Calculated properties

crystal  space group  case  measured  functional  remark  result
NaCrF6  P-1  -  -  r2SCAN+U+rVV10  -  formation energy -2.54 eV/atom
CsCl-type RhGa  -  (110) surface plane  -  r2SCAN  -  surface energy 1.29 J/m2
monoclinic ruthenium oxide RuO4  C2/c, No. 15  -  -  optB86b-vdW  -  net magnetic moment 0.00 μB/atom
Co7GeF16  Pm  -  -  r2SCAN+U  -  net magnetic moment 0.12 μB/atom
tetragonal platinum iridium oxide PtIr2O6  P42/mnm, No. 136  (110) surface plane  -  r2SCAN  -  work function 6.36 eV
trigonal Ba1 Cd2 Cu2 P4 Sr2  P-3, No. 147  -  -  HSE06  -  computed band gap 1.02 eV
Li5Cu3Te4  P-43m  -  -  r2SCAN+rVV10  -  net magnetic moment 0.00 μB/atom
monoclinic As1 N50 Ta29  Cm, No. 8  neutral nitrogen vacancy, at the N-rich extreme  -  r2SCAN  -  formation energy -0.78 eV
triclinic rubidium gallium hydride RbGaH3  P-1, No. 2  -  -  r2SCAN  -  net magnetic moment 0.00 μB/atom
triclinic F20 O5 Te4 W1  P-1, No. 2  -  -  r2SCAN+rVV10  -  shear modulus 8 GPa; Young's modulus 20 GPa
MnIn14TcO24  P-1  -  -  r2SCAN  -  volume 12.9 Å³/atom
monoclinic copper zinc fluoride CuZnF5  P21/c, No. 14  -  -  r2SCAN+U  -  volume 11.5 Å³/atom
rhombohedral thallium yttrium sulfide TlYS2  R-3m, No. 166  -  -  HSE06+D3  -  volume 24.9 Å³/atom
orthorhombic titanium aluminum silicide TiAlSi  Fdd2, No. 43  -  -  r2SCAN  -  volume 15.2 Å³/atom
orthorhombic NaPdIn2Pb2 intermetallic  Cmcm, No. 63  -  -  r2SCAN  with spin-orbit coupling  energy above competing phases 71 meV/atom
LaCuOI2  P21/m  -  -  r2SCAN  -  bulk modulus 18 GPa
triclinic Al1 Br4 Cl3 F1 Pa1  P1, No. 1  -  -  HSE06  -  computed band gap 3.23 eV
orthorhombic iron gallium aluminum selenide FeGaAlSe4  P222, No. 16  -  -  r2SCAN  -  density 4.59 g/cm³; energy above competing phases 7 meV/atom; cohesive energy 3.75 eV/atom
orthorhombic Si1 Ta3 Te6  Pnma, No. 62  -  -  r2SCAN+rVV10  -  formation energy -0.45 eV/atom
monoclinic F1 O3 Tc1  P21/c, No. 14  -  -  r2SCAN+rVV10  -  net magnetic moment 0.00 μB/atom
triclinic F8 Fe8 Mg4 O32 S7 Se1  P1, No. 1  -  -  r2SCAN+U  -  formation energy -1.98 eV/atom
monoclinic N24 Na1 Si12 Ti1 W5  Pm, No. 6  -  -  r2SCAN+rVV10  -  density 5.74 g/cm³; energy above competing phases 44 meV/atom; cohesive energy 6.32 eV/atom; states at Fermi level 0.07 per eV per atom
NaRaBiTe3  Cmcm  -  -  r2SCAN+rVV10  -  density 6.60 g/cm³; energy above competing phases 67 meV/atom; cohesive energy 3.17 eV/atom
monoclinic lanthanum gallium aluminum oxide La2GaAlO6  C2/m, No. 12  -  -  r2SCAN  -  density 6.89 g/cm³; cohesive energy 6.42 eV/atom
monoclinic Nb3 Sb1 Se2 Te3  Cm, No. 8  -  -  rev-vdW-DF2  -  volume 24.4 Å³/atom
Sb4TeSe5  P21/c  (001) surface  -  r2SCAN+rVV10  -  ionization energy 5.23 eV
orthorhombic As2 Hf1 O12 Sc2 Si1  Imma, No. 74  (010) surface plane  -  r2SCAN  -  surface energy 0.81 J/m2
ScB2  I41/amd  (211) surface  ScB2 (P6/mmm): work function 2.9 eV (Richardson constant 4.6, thermionic emission)  r2SCAN  -  work function 3.62 eV
monoclinic ordered SiSe1.5S0.5  C2, No. 5  (101) surface plane  -  band alignment in G0W0 (on r2SCAN's bands)  about 0.7 eV less on a face of like energy  ionisation energy by G0W0 at the most stable face 8.01 eV; electron affinity by G0W0 4.02 eV
orthorhombic barium mercury selenide BaHgSe2  Pnma, No. 62  -  -  the study of doping limits (r2SCAN, against HSE06's band edges)  -  p-type doping limit above the valence-band top 0.37 eV
IrCu  R-3m  -  -  r2SCAN  -  net magnetic moment 0.00 μB/atom
orthorhombic As1 Sb1 Si1  Pbam, No. 55  hydrogen at an interstitial site  -  the study of a defect (r2SCAN+rVV10, against HSE06's band edges)  -  defect's formation energy in mid-gap, under the growth that favours it 1.56 eV